When YPdIn [P-62m] (r2SCAN structure) is calculated with LAK + Boltzmann transport with a constant mean free path (remark: not checked against measurements), the orbital magnetoresistance with the field perpendicular to the current (three-axis average, field × mean free path = 100 T nm) is 2.9 %, the orbital magnetoresistance with the field perpendicular to the current (three-axis average, field × mean free path = 1000 T nm) is 57 %, the orbital Δρ/ρ (B ∥ I, three-axis average, Bℓ = 100 T nm) is 1.3 % and the orbital Δρ/ρ (B ∥ I, three-axis average, Bℓ = 1000 T nm) is 19 %. When La3ZrSb5 [P63/mcm] (r2SCAN structure) is calculated with r²SCAN+SOC + Boltzmann transport with a constant mean free path (remark: not checked against measurements; without dispersion, so weakly bound layers or chains may lie too far apart), the orbital magnetoresistance with the field perpendicular to the current (three-axis average, field × mean free path = 100 T nm) is 1.6 %, the orbital magnetoresistance with the field perpendicular to the current (three-axis average, field × mean free path = 1000 T nm) is 33 %, the orbital Δρ/ρ (B ∥ I, three-axis average, Bℓ = 100 T nm) is 0.85 % and the orbital Δρ/ρ (B ∥ I, three-axis average, Bℓ = 1000 T nm) is 13 %. When Ni3ZnB2 [C2/m] (r2SCAN-optimized geometry with lattice parameters b < c < a) is calculated with r²SCAN + Boltzmann transport with a constant mean free path (remark: not checked against measurements), the orbital magnetoresistance with the field perpendicular to the current (three-axis average, field × mean free path = 100 T nm) is 1.2 %, the orbital magnetoresistance with the field perpendicular to the current (three-axis average, field × mean free path = 1000 T nm) is 37 %, the orbital Δρ/ρ (B ∥ I, three-axis average, Bℓ = 100 T nm) is 0.71 % and the orbital Δρ/ρ (B ∥ I, three-axis average, Bℓ = 1000 T nm) is 19 %. We ran r²SCAN+SOC + Boltzmann transport with a constant mean free path on Ta2Te3 [C2/m] (r2SCAN-optimized geometry with lattice parameters b < c < a) (remark: not checked against measurements; without dispersion, so weakly bound layers or chains may lie too far apart) and found that its orbital magnetoresistance with the field perpendicular to the current (three-axis average, field × mean free path = 100 T nm) is 1.3 %, its orbital magnetoresistance with the field perpendicular to the current (three-axis average, field × mean free path = 1000 T nm) is 52 %, its orbital Δρ/ρ (B ∥ I, three-axis average, Bℓ = 100 T nm) is 0.47 % and its orbital Δρ/ρ (B ∥ I, three-axis average, Bℓ = 1000 T nm) is 16 %. When LuAuIn [P-62m] (r2SCAN lattice parameters and atomic positions) is calculated with r²SCAN + Boltzmann transport with a constant mean free path (remark: not checked against measurements), the orbital magnetoresistance with the field perpendicular to the current (three-axis average, field × mean free path = 100 T nm) is 1.4 %, the orbital magnetoresistance with the field perpendicular to the current (three-axis average, field × mean free path = 1000 T nm) is 33 %, the orbital Δρ/ρ (B ∥ I, three-axis average, Bℓ = 100 T nm) is 0.70 % and the orbital Δρ/ρ (B ∥ I, three-axis average, Bℓ = 1000 T nm) is 13 %. When Zr5CSb3 [P63/mcm] (r2SCAN lattice parameters and atomic positions) is calculated with LAK + Boltzmann transport with a constant mean free path (remark: not checked against measurements), the orbital magnetoresistance with the field perpendicular to the current (three-axis average, field × mean free path = 100 T nm) is 5.0 %, the orbital magnetoresistance with the field perpendicular to the current (three-axis average, field × mean free path = 1000 T nm) is 110 %, the orbital Δρ/ρ (B ∥ I, three-axis average, Bℓ = 100 T nm) is 2.8 % and the orbital Δρ/ρ (B ∥ I, three-axis average, Bℓ = 1000 T nm) is 41 %. We ran r²SCAN+SOC + Boltzmann transport with a constant mean free path on ZrRhGa [P-62m] (r2SCAN lattice parameters and atomic positions) (remark: not checked against measurements) and found that its orbital magnetoresistance with the field perpendicular to the current (three-axis average, field × mean free path = 100 T nm) is 1.4 %, its orbital magnetoresistance with the field perpendicular to the current (three-axis average, field × mean free path = 1000 T nm) is 43 %, its orbital Δρ/ρ (B ∥ I, three-axis average, Bℓ = 100 T nm) is 0.50 % and its orbital Δρ/ρ (B ∥ I, three-axis average, Bℓ = 1000 T nm) is 12 %. We ran HSE06 + Boltzmann transport with a constant mean free path on CaPb [P4/mmm] (r2SCAN lattice parameters and atomic positions) (remark: not checked against measurements; the lattice has imaginary phonons at 295 K in one or more functionals) and found that its orbital magnetoresistance with the field perpendicular to the current (three-axis average, field × mean free path = 100 T nm) is 1.3 %, its orbital magnetoresistance with the field perpendicular to the current (three-axis average, field × mean free path = 1000 T nm) is 29 %, its orbital Δρ/ρ (B ∥ I, three-axis average, Bℓ = 100 T nm) is 0.38 % and its orbital Δρ/ρ (B ∥ I, three-axis average, Bℓ = 1000 T nm) is 9.4 %. When Y2BiO2 [I4/mmm] (r2SCAN lattice parameters and atomic positions) is calculated with PBEsol + Boltzmann transport with a constant mean free path (remark: not checked against measurements), the orbital magnetoresistance with the field perpendicular to the current (three-axis average, field × mean free path = 100 T nm) is 0.48 %, the orbital magnetoresistance with the field perpendicular to the current (three-axis average, field × mean free path = 1000 T nm) is 21 %, the orbital Δρ/ρ (B ∥ I, three-axis average, Bℓ = 100 T nm) is 0.19 % and the orbital Δρ/ρ (B ∥ I, three-axis average, Bℓ = 1000 T nm) is 5.8 %. When Nb5Ga13 [Cmmm] (r2SCAN-optimized geometry with lattice parameters c < a < b) is calculated with LAK + Boltzmann transport with a constant mean free path (remark: not checked against measurements), the orbital magnetoresistance with the field perpendicular to the current (three-axis average, field × mean free path = 100 T nm) is 3.3 %, the orbital magnetoresistance with the field perpendicular to the current (three-axis average, field × mean free path = 1000 T nm) is 94 %, the orbital Δρ/ρ (B ∥ I, three-axis average, Bℓ = 100 T nm) is 1.1 % and the orbital Δρ/ρ (B ∥ I, three-axis average, Bℓ = 1000 T nm) is 16 %. We ran PBEsol + Boltzmann transport with a constant mean free path on CaCuBi [P63/mmc] (r2SCAN lattice parameters and atomic positions) (remark: not checked against measurements; without dispersion, so weakly bound layers or chains may lie too far apart; its Fermi surface is small, so slight doping could change this greatly; it has a gap, or nearly one, in some functional, so may be no metal) and found that its orbital magnetoresistance with the field perpendicular to the current (three-axis average, field × mean free path = 100 T nm) is 3.7 %, its orbital magnetoresistance with the field perpendicular to the current (three-axis average, field × mean free path = 1000 T nm) is 160 %, its orbital Δρ/ρ (B ∥ I, three-axis average, Bℓ = 100 T nm) is 0.67 % and its orbital Δρ/ρ (B ∥ I, three-axis average, Bℓ = 1000 T nm) is 10 %. We ran r²SCAN + Boltzmann transport with a constant mean free path on Rh3P2 [P-4m2] (r2SCAN structure) (remark: not checked against measurements; the lattice has imaginary phonons at 295 K in one or more functionals) and found that its orbital magnetoresistance with the field perpendicular to the current (three-axis average, field × mean free path = 100 T nm) is 0.58 %, its orbital magnetoresistance with the field perpendicular to the current (three-axis average, field × mean free path = 1000 T nm) is 24 %, its orbital Δρ/ρ (B ∥ I, three-axis average, Bℓ = 100 T nm) is 0.27 % and its orbital Δρ/ρ (B ∥ I, three-axis average, Bℓ = 1000 T nm) is 10 %. When Au (r2SCAN lattice parameters and atomic positions) is calculated with r²SCAN+SOC + Boltzmann transport with a constant mean free path (remark: not checked against measurements), the orbital magnetoresistance with the field perpendicular to the current (three-axis average, field × mean free path = 100 T nm) is 0.043 %, the orbital magnetoresistance with the field perpendicular to the current (three-axis average, field × mean free path = 1000 T nm) is 2.7 %, the orbital Δρ/ρ (B ∥ I, three-axis average, Bℓ = 100 T nm) is 0.083 % and the orbital Δρ/ρ (B ∥ I, three-axis average, Bℓ = 1000 T nm) is 5.3 %. We ran r²SCAN+SOC + Boltzmann transport with a constant mean free path on WAlB MAB phase (r2SCAN-optimized geometry with lattice parameters c < a < b) (remark: not checked against measurements) and found that its orbital magnetoresistance with the field perpendicular to the current (three-axis average, field × mean free path = 100 T nm) is 2.3 %, its orbital magnetoresistance with the field perpendicular to the current (three-axis average, field × mean free path = 1000 T nm) is 68 %, its orbital Δρ/ρ (B ∥ I, three-axis average, Bℓ = 100 T nm) is 1.1 % and its orbital Δρ/ρ (B ∥ I, three-axis average, Bℓ = 1000 T nm) is 21 %. We ran LAK + Boltzmann transport with a constant mean free path on Ta5N6 [P63/mcm] (r2SCAN lattice parameters and atomic positions) (remark: not checked against measurements) and found that its orbital magnetoresistance with the field perpendicular to the current (three-axis average, field × mean free path = 100 T nm) is 2.2 %, its orbital magnetoresistance with the field perpendicular to the current (three-axis average, field × mean free path = 1000 T nm) is 39 %, its orbital Δρ/ρ (B ∥ I, three-axis average, Bℓ = 100 T nm) is 1.0 % and its orbital Δρ/ρ (B ∥ I, three-axis average, Bℓ = 1000 T nm) is 16 %. When MgNi6Si6 [P6/mmm] (r2SCAN structure) is calculated with LAK + Boltzmann transport with a constant mean free path (remark: not checked against measurements), the orbital magnetoresistance with the field perpendicular to the current (three-axis average, field × mean free path = 100 T nm) is 1.9 %, the orbital magnetoresistance with the field perpendicular to the current (three-axis average, field × mean free path = 1000 T nm) is 47 %, the orbital Δρ/ρ (B ∥ I, three-axis average, Bℓ = 100 T nm) is 1.0 % and the orbital Δρ/ρ (B ∥ I, three-axis average, Bℓ = 1000 T nm) is 19 %.